Calculated properties

DFT-PBEsol gives cubic Laves phase NbCr2 ((001)-plane biaxial strain: +0.5%) a density of states within about 0.2 eV of the Fermi energy of 1.162 states/eV per atom, an energy difference ΔE with respect to the unstrained lattice of 0.544 meV/atom and a ⟨σ_∥⟩ (tension positive) of 1.280 GPa.
BEEF-vdW gives Mo2Co (space group I4/mcm) a density of states within about 0.2 eV of the Fermi energy of 1.127 states/eV per atom.
hybrid DFT (HSE06) gives Ti2Cr (space group Cmcm) (+2.4% uniaxial strain along [010]) a density of states within about 0.2 eV of the Fermi energy of 0.879 states/eV per atom, an energy difference ΔE with respect to the unstrained lattice of 4.809 meV/atom and a longitudinal stress in uniaxial tension (+) or compression (−) of 4.396 GPa.
hybrid DFT (HSE06) predicts that tetragonal Ti2Ru3RhAl2 (space group I-4m2) has a density of states within about 0.2 eV of the Fermi energy of 0.348 states/eV per atom.
r2SCAN+SOC predicts that Pt2AuCu (space group P4/mmm) has a density of states within about 0.2 eV of the Fermi energy of 0.848 states/eV per atom.
N12 gives monoclinic HfTi3C2 (space group Pm) a density of states within about 0.2 eV of the Fermi energy of 0.595 states/eV per atom.
DFT (r2SCAN) predicts that WCuAl (space group Fmmm) has a density of states within about 0.2 eV of the Fermi energy of 0.402 states/eV per atom, a direction-averaged ω_p of 4.152 eV and a direction-averaged ρλ of 14.64 10⁻¹⁶ Ω m².
DFT-PBEsol predicts that tetragonal Sc2Zr2Cd (space group I4/mmm) has a density of states within about 0.2 eV of the Fermi energy of 0.969 states/eV per atom, a polycrystalline shear modulus in the Voigt-Reuss-Hill approximation of 36.40 GPa, a Young's modulus (Voigt–Reuss–Hill average) of 94.68 GPa, a C11 of 131.4 GPa, a C12 of 38.31 GPa and a C13 of 66.41 GPa.
DFT-PBEsol predicts that MoSiB4 (space group Immm) (on the lattice of MoAlB4) has a density of states within about 0.2 eV of the Fermi energy of 0.262 states/eV per atom, a direction-averaged ω_p of 6.172 eV and a direction-averaged ρλ of 9.800 10⁻¹⁶ Ω m².
DFT (r2SCAN) gives monoclinic Sr3CoO6 (space group C2/m) (constrained to the Ba3CoO6 lattice) (remark: doubtful: two programs disagree under PBEsol) a density of states within about 0.2 eV of the Fermi energy of 0.409 states/eV per atom.
DFT (r2SCAN) gives BaCaAu2Ag2 (space group P-3m1) (at 4 GPa) a density of states within about 0.2 eV of the Fermi energy of 0.285 states/eV per atom.
HSE03 gives Sn3Cu2In (space group P-6m2) a density of states within about 0.2 eV of the Fermi energy of 0.419 states/eV per atom.